With r2SCAN, we obtain for a C dangling bond with three Si neighbors and an added H atom near the polar 4H-SiC/SiO2 interface in model 2 (0.9 Å inside 4H-SiC from interface 2, SiO2/4H-SiC on the (000-1) C face) (remark: one site in one model; a lower structure may be missing; the same calculation in HSE06 missed its lab check) a binding energy (positive if bound) relative to interstitial H 7.2 Å into the 4H-SiC (Fermi level at the VBM of 4H-SiC) of 3.03 eV, a binding energy (positive if bound) relative to interstitial H 7.2 Å into the 4H-SiC (Fermi level at mid-gap of 4H-SiC) of 4.33 eV and a binding energy (positive if bound) relative to interstitial H 7.2 Å into the 4H-SiC (Fermi level at the CBM of 4H-SiC) of 2.05 eV.